gas-phase dissociative ionization e⁻ + Zn(iPr)2 → Zn(iPr)⁺ + iPr + 2 e⁻ / PBE0-D3(BJ)//ωB97X-D3(BJ) (remark: not checked against measurements) / E_th (thermochemical, 0 K): 9.10 eV
O-loss channel forming Ir(O)H⁻ in DEA to gaseous IrO₂H / PBE0-D3(BJ)//ωB97X-D3(BJ) (remark: not checked against measurements) / E_th (thermochemical, 0 K): 3.72 eV
electron-impact ion-pair formation from gas-phase Ni(OAc) giving Ni⁺ + OAc⁻ / PBE0-D3(BJ)//ωB97X-D3(BJ) (remark: not checked against measurements) / E_th (thermochemical, 0 K): 8.54 eV
the gas-phase dissociative ionization e⁻ + Ru(allyl)I → Ru(allyl)⁺ + I + 2 e⁻ / r2SCAN-D4//ωB97X-D3(BJ) (remark: not checked against measurements) / E_th (thermochemical, 0 K): 9.73 eV